With r²SCAN+rVV10, we obtain for K3Li2Ag4Sb3S12 (I-4) a net spin moment of 0.00 Bohr magnetons per atom.
Calculations on HfMnHg (P4/nmm) with DFT-r2SCAN yield a net spin moment of 0.00 Bohr magnetons per atom.
Calculations on Na₆Ca(SO₄)₄ (P2₁/c, #14) with r²SCAN+rVV10 yield a net spin moment of 0.00 Bohr magnetons per atom.
With DFT-r2SCAN, we obtain for TaW10Mo3As (P4/nmm) a net spin moment of 0.00 Bohr magnetons per atom.